We ran hybrid DFT (HSE06) on a V_O centre in the near-interface region of the SiO2/4H-SiC(11-20) system (z = 3.0 Å into a-SiO2 (z = 0 at interface 2), bonding neighbors: 2 Si) (remark: one site in one model; a metastable level; this method missed its lab check) and found that its transition level above valence band of 4H-SiC (+2/+1) is 0.72 eV, its transition level below conduction band of 4H-SiC (+2/+1) is 2.41 eV, its transition level above valence band of amorphous SiO2 (+2/+1) is 2.89 eV and its transition level below conduction band of amorphous SiO2 (+2/+1) is 4.58 eV. When C2H4* → CH2CH* + H* on Al/Sc-terminated Al3Sc(111) is calculated with RPBE//rev-vdW-DF2, the activation barrier from the adsorbed reactant is 1.09 eV and the energy of the transition state relative to the gas-phase reactant is 0.83 eV. We ran ωB97X-D3(BJ) on gaseous CF3COOH⁺ (doublet, cation of: trifluoroacetic acid) and found that its zero-point energy is 1.002 eV, its lowest harmonic wavenumber is 18 cm-1 and its highest harmonic wavenumber is 3638 cm-1. When the gas-phase reaction SiH2(NHtBu)2 + NH3 → SiH2(NH2)(NHtBu) + tBuNH2 is calculated with transition-state theory on ωB97M-V//PBE0-D3(BJ) (remark: not checked against measurements; the barrier from the reactants' complex may be much higher), the log10 of the rate per molecule in s⁻¹ under 100 Pa of the co-reactant (200 °C) is -11.2, the log10 of the rate per molecule in s⁻¹ under 100 Pa of the co-reactant (300 °C) is -8.9 and the log10 of the rate per molecule in s⁻¹ under 100 Pa of the co-reactant (400 °C) is -7.3. When an ordered monolayer of the thiol C12H10S (R-SH → RS* + ½ H2, R = biphenyl-4-yl) on pristine (111) facet of Au (areal density 3.43 nm⁻², 1-molecule supercell) is calculated with r²SCAN+rVV10 on rev-vdW-DF2 geometries (remark: not checked against measurements; without the herringbone reconstruction), the work function of the uncoated surface is 5.28 eV. We ran r²SCAN+rVV10 on tetragonal (P42/nmc) HfO2 with Mg on 3.12% of the cation sites and compensating vacancies on 1.56% of the O sites (stress-free, one quasi-random Hf31MgO63 cell) (remark: the tetragonal cell is distorted, and is tetragonal only on average) and found that its density is 10.339 g/cm³. When an O atom (bonded to 1 Ga and 3 Zn at 1.97 to 2.05 Å) in amorphous In-Ga-Zn oxide (In:Ga:Zn = 1:1:4) (defect-free, quenched sample 2) is calculated with DFT (r2SCAN) (remark: such values missed their lab check; a learned potential made the glass), the quadrupole coupling C_Q of ¹⁷O is -2.16 MHz and the field-gradient asymmetry η is 0.41. We ran rev-vdW-DF2 on the reaction cyclo[C(CH)CCCHCH]* → CHC(C)CHCHC* on Si-terminated NiSi2(111) (remark: this method missed its lab check; the saddle has no imaginary mode on a rigid slab) and found that its activation barrier from the adsorbed reactant is 1.79 eV. We ran r²SCAN+SOC + Boltzmann transport with a constant mean free path on Mg3Au in P6_3/mmc, No. 194 (crystal structure from r2SCAN) (remark: the same calculation in r2SCAN missed its lab check) and found that its ordinary weak-field Hall coefficient at 295 K (negative if electron-like) (field along a) is 3.08 ×10⁻¹⁰ m³/C, its ordinary weak-field Hall coefficient at 295 K (negative if electron-like) (field along c) is 1.74 ×10⁻¹⁰ m³/C and its ordinary weak-field Hall coefficient at 295 K (negative if electron-like) (averaged over directions) is 2.63 ×10⁻¹⁰ m³/C. When Hf0.5Zr0.5O2 (polar orthorhombic, No. 29) doped with Y on 6.25% of cation sites and F on 3.12% of anion sites (unstressed, one Hf15Zr15Y2O62F2 special quasi-random structure, single-domain, long axis labelled 1, positive 3 along the polarization relative to the fluorite parent phase) is calculated with DFT (r2SCAN) (remark: not checked against measurements), the elastic constant C11 is 357 GPa, the elastic constant C22 is 389 GPa, the elastic constant C33 is 384 GPa, the elastic constant C23 is 128 GPa, the elastic constant C13 is 105 GPa and the elastic constant C12 is 138 GPa. When the band of the O-H stretch of hydrogen-bonded OH bonded to Si (the higher in wavenumber of 2 such; 2 modes per cell) on amorphous SiO2 with a surface OH density of 4.1 nm⁻² (cell area 1.5 nm²) is calculated with DFT (PBEsol) (remark: such values missed their lab check in r2SCAN+rVV10; one small patch, and a learned potential made the glass), the harmonic wavenumber (intensity-weighted mean) is 3381 cm-1. We ran HSE06 on r²SCAN geometries on an In atom (neighbours O at 2.05, 2.13, 2.15, 2.15 and 2.20 Å; nearest metal Zn at 2.93 Å; 3.23 Å from the defect) at an O vacancy holding two H (charge +1; as two H on metals; the missing O was bonded to 1 In and 3 Zn; nearest metals Zn at 1.7 Å, In at 1.9 Å, Zn at 2.2 Å, Zn at 2.7 Å and In at 3.2 Å) in amorphous ternary oxide containing indium and zinc in a mole ratio of 1 to 2 (remark: a learned potential made the glass; this form is never the stable one in HSE06) and found that its net s spin on the atom (in its PAW sphere) is -0.001 electrons, its net p spin on the atom (in its PAW sphere) is -0.001 electrons and its net d spin on the atom (in its PAW sphere) is 0.001 electrons. When the reaction [B(OH)3] + C6H8O7 ⇌ [B(C6H6O7)(OH)(H2O)] + H2O in aqueous solution (ligand, in any protonation state: citrate) is calculated with r²SCAN-D4/SMD//B3LYP-D4 with no outer waters (remark: not checked against measurements, and ωB97M-V/SMD's mean absolute error on binding constants is 8.1 log units), the log10 of the equilibrium constant at 25 °C is -3.1. We ran hybrid DFT (HSE06) on oxygen vacancy near the a-Al2O3/a-InGa3Zn2O8 interface (0.4 Å into the amorphous Al2O3 from interface 2, total charge +2, reaction: H in the O vacancy + H on a nearby anion → the vacancy + H2) (remark: one path at one site in one model; the H2 is bound to the site; an end point may not be fully relaxed; the end is hardly a minimum; the path dips below its start; the reactants have a lower arrangement; not checked against measurements) and found that its reaction energy (final less initial state) is 0.58 eV. We ran r²SCAN+rVV10 on wurtzite GaN with B on 8.33% of the cation sites ((0001) film at -1% biaxial strain, one quasi-random Ga44B4N48 cell, single domain) and found that its clamped-ion piezoelectric constant e33 is -0.90 C/m², its internal-strain part of the piezoelectric constant e33 is 1.33 C/m² and its clamped-ion elastic constant C33 is 506 GPa. When the N-Al pair (N_O–Al_Hf) in HfZrO4 in Pc, No. 7 (ordered alloy, lowest-energy configuration for each charge state) is calculated with hybrid DFT (HSE06) (remark: the pair may not be bound; not checked against measurements), the relaxation volume (charge -2, Fermi level at the valence band top) is 0.3 Å³, the relaxation volume (charge -2, Fermi level at the conduction band bottom) is -3.2 Å³, the slope of the formation energy with tensile biaxial strain in the (001) plane (charge -2, Fermi level at the valence band top) is 42 meV/% and the slope of the formation energy with tensile strain under uniaxial stress along [100] (charge -2, Fermi level at the valence band top) is 46 meV/%. We ran harmonic transition-state theory on r²SCAN+rVV10//rev-vdW-DF2 on the reaction cyclo[CH2CH2CH2CH2CH2CH2]* → cyclo[CH2CH2CH2CH2CH2CH]* + H* on Ir(111) (remark: the same calculation in rev-vdW-DF2 missed its lab check on barriers) and found that its log10 of the forward rate constant in s⁻¹ (200 °C) is 7.6, its log10 of the forward rate constant in s⁻¹ (300 °C) is 8.6, its log10 of the forward rate constant in s⁻¹ (400 °C) is 9.2, its log10 of the backward rate constant in s⁻¹ (300 °C, per site at unit coverages) is 6.3 and its log10 of the reaction probability per collision from the gas (300 °C) is 0.0. When the reaction [C2H5O]* + Ru(EtCp)2 → EtCp* + [C2H5O]Ru(EtCp) (Ru(EtCp)2 = bis(ethylcyclopentadienyl)ruthenium) at a full inhibitor layer of ethanol (bound by EtOH → C2H5O* + ½ H2; 5.7 per nm²) on clean (0001) surface of ruthenium (1.57 nm² supercell, gas pressure 10 Pa) is calculated with transition-state theory on r²SCAN+rVV10 (remark: not checked against measurements; from a constrained structure, not a true saddle; the separated products may be too high; the top may be a constrained point on the way into the layer; with estimated vibrations), the log10 of the net rate per site in s⁻¹, ignoring competing reactions (150 °C) is -27.6, the log10 of the net rate per site in s⁻¹, ignoring competing reactions (250 °C) is -21.7 and the log10 of the net rate per site in s⁻¹, ignoring competing reactions (350 °C) is -18.0. We ran ωB97X-D3(BJ) on the gas-phase oxidative addition of SiH4 to CoCl2 to form CoH(SiH3)Cl2 (remark: a species has a lower, rearranged form; a species is a high-lying sextet, not what would really form) and found that its Hirshfeld charge on the Co in the product is 0.30 e. We ran DFT (r2SCAN) on a Ga atom (bonded to 4 O; 3.37 Å from the defect) at interstitial H (charge +1; as a hydroxyl; nearest metals Ga at 2.5 Å, In at 2.7 Å, Ga at 2.8 Å, In at 3.1 Å and Ga at 3.2 Å) in amorphous In-Ga-Zn oxide (In:Ga:Zn = 1:4:1) (remark: such values missed their lab check; a learned potential made the glass) and found that its quadrupole coupling C_Q of ⁷¹Ga is 11.8 MHz and its field-gradient asymmetry η is 0.88. We ran RPBE//rev-vdW-DF2 on dissociation of adsorbed C2H2 into 2 adsorbed CH on Rh(111) at an I precoverage of 4.0 nm⁻² (surface cell area 1.01 nm²) (remark: only an estimate, as no saddle converged) and found that its activation barrier from the adsorbed reactant is 0.54 eV and its reverse activation barrier from the separately adsorbed products is 0.98 eV. When SiH3N(CH3)2 + SiH4 → Si2H6 + HN(CH3)2 (silylation, gas phase) is calculated with PW6B95-D3(BJ)//ωB97X-D3(BJ) (remark: not checked against measurements), the reaction enthalpy at 298 K is 44.8 kJ/mol. We ran HSE06 on r²SCAN geometries on an O atom (neighbours Ga at 1.85 Å (which has 3 O), Ga at 1.90 Å (4 O), In at 2.19 Å (5 O); 3.07 Å from the defect) at an O vacancy (charge +1; the missing O was bonded to 1 In, 1 Ga and 2 Zn; nearest metals Ga at 1.9 Å, Zn at 2.2 Å, Zn at 2.3 Å, In at 2.5 Å and Zn at 3.3 Å) in amorphous InGaZnO4 (remark: a learned potential made the glass; it may ionize in a larger cell; this form is never the stable one in HSE06) and found that its net s spin on the atom (in its PAW sphere) is 0.008 electrons and its net p spin on the atom (in its PAW sphere) is 0.036 electrons. We ran HSE06 ΔSCF on r²SCAN+rVV10 geometries on an N atom (bonded to H and 2 C, and to Si of the surface) of intact adsorbed HNMe2 on bare Si(100), with buckled dimers (p(2×2)) (coverage 0.85 per nm²) and found that its core-level N 1s binding energy (from the vacuum level of the adsorbate-free surface, calibrated to one measured line) is 406.38 eV. We ran DFT (r2SCAN) on an O atom (bonded to 3 In and 1 Zn; to 2 In and 1 Zn without the defect; 3.45 Å from the defect) at interstitial H (charge -1; as a hydroxyl; nearest metals In at 2.6 Å, Zn at 2.6 Å, In at 2.6 Å, In at 2.6 Å and Zn at 2.7 Å) in amorphous mixed oxide of indium, gallium and zinc in the atomic proportions 2:1:1 (remark: such values missed their lab check; a learned potential made the glass; it may ionize in a larger cell; metals trap two of the electrons, and in HSE06 such forms are almost never as stable as charge +1) and found that its quadrupole coupling C_Q of ¹⁷O is 1.53 MHz and its field-gradient asymmetry η is 0.52. We ran RPBE//r²SCAN+rVV10 on the etch step (*Si)GeCl3 + *Si-Cl → *Si-*Si + GeCl4(g), where the two that stay were already bonded before the step (GeCl4 leaving, with a neighbour's Cl; once the site has reacted with 2 Cl2) on Si0.5Ge0.5(100) (2×1) reconstruction with one Cl on each atom of the dimers (initial Ge site coordination: 3 Cl at 2.17/2.17/2.17 Å + 1 Si at 2.52 Å, A_cell = 1.22 nm²) (remark: r2SCAN+rVV10 missed its lab check on barriers; a lower path may exist; includes the strain of a crowded layer; one random arrangement of the alloy) and found that its activation barrier is -1.16 eV, its reverse barrier (from the adsorbed products) is 0.45 eV and its overall barrier (largest rise from any state to a later one, desorption included) is 0.00 eV. When Fe(HP2O7)(OH)(H2O)3⁻ (aq) (octahedral, sextet, ligand bound by 2 phosphoryl O, protonated at phosphoryl O; ligand, in any protonation state: pyrophosphate) is calculated with ωB97M-V/SMD//B3LYP-D4 with no outer waters, the lowest Wiberg bond order from Fe to the ligand's phosphoryl O is 0.30, the highest Wiberg bond order from Fe to the ligand's phosphoryl O is 0.38, the Wiberg bond order from Fe to hydroxide is 0.59, the lowest Wiberg bond order from Fe to water is 0.16 and the highest Wiberg bond order from Fe to water is 0.18. When LuPdAl in P-62m, No. 189 (crystal structure from r2SCAN) is calculated with LAK, the ballistic conductance per area (across the (0001) plane) is 0.750 ×10¹⁵ S/m², the ballistic conductance per area (across the (10-10) plane) is 0.452 ×10¹⁵ S/m², the ballistic conductance per area (across the (11-20) plane) is 0.458 ×10¹⁵ S/m² and the ballistic conductance per area (across the (10-11) plane) is 0.750 ×10¹⁵ S/m². When substitutional Te at the Σ5(310)[001] symmetric tilt grain boundary in fcc Cu (GB doped with 1 Te per 0.20 nm², tension along z (GB normal) at 0 K, ε_xx = ε_yy = 0, 40-site bicrystal, min. width 3.6 Å, inter-GB distance 12 Å, ε_zz referred to the undoped bicrystal length, σ_zz > 0 for tension) is calculated with DFT (PBEsol), the normal stress (at 0% strain) is -6.8 GPa, the normal stress (at 3% strain) is -1.0 GPa, the normal stress (at 6% strain) is 4.0 GPa, the normal stress (at 9% strain) is 8.1 GPa, the normal stress (at 12% strain) is 11.0 GPa and the normal stress (at 15% strain) is 12.1 GPa. We ran ωB97M-V//ωB97X-D3(BJ) on gaseous GaMe2(OiPr) (name: isopropoxodimethylgallium) (remark: not checked against measurements) and found that its vertical ionization energy is 9.46 eV, its adiabatic ionization energy is 8.60 eV, its adiabatic electron affinity is 0.01 eV and its anion vertical detachment energy is 0.96 eV. When Pca2₁ HfO2 with 12.5% In on cation sites, compensated by vacancies on 3.12% of O sites (fully relaxed Hf28In4O62 supercell, one special quasi-random structure) is calculated with hybrid DFT (HSE06), the mean static permittivity (at fixed strain) is 21.1, the static permittivity along the long axis a (at fixed strain) is 18.5, the static permittivity along b (at fixed strain) is 21.1 and the static permittivity along the polar axis c (at fixed strain) is 23.7. When the reaction Si-CH3 + H2S → Si-SH + CH4 of one molecule with one Si-CH3 bond in a-SiCN:H with 39 at.% H (modeled as Si36N22C28H54) (one site picked for a low-lying product, d(Si–C) = 1.87 Å, attacked Si bound to 2 N + 2 C, leaving C to 3 H + 1 Si, ∠Si–C–X = 109°, 110°, 114°) is calculated with r²SCAN+rVV10 (remark: barely checked against measurements; the glass is a bond-switching model; other bonds change too; probably about 0.2 eV too low, to judge by coupled cluster on molecules), the transition-state energy (relative to the free gas and the empty glass) is 1.75 eV and the activation barrier (from the molecule's lowest state beside the bond) is 1.99 eV.